DFT results

We ran rev-vdW-DF2 on a bilayer of BiTeBr (Te-Bi-Br from the bottom) on BiTeBr (Br-Bi-Te from the bottom) sliding from AcB CaB to AcB AbC stacking (stacking notation starts at the bottom, capitals mark anions) (remark: the same calculation in r2SCAN+rVV10 missed its lab check; sensitive to the choice of valence shells) and found that its shear domain wall thickness in the FK model is 2.49 nm. We ran optB86b-vdW on a bilayer of WSSe (S-W-Se from the bottom) on WSSe (Se-W-S from the bottom) sliding from AbA BcB to AbA CaC stacking (under +4% biaxial strain, stacking listed bottom to top, anions in uppercase) (remark: the same calculation in r2SCAN+rVV10 missed its lab check; sensitive to the choice of valence shells) and found that its shear domain wall thickness in the FK model is 3.59 nm.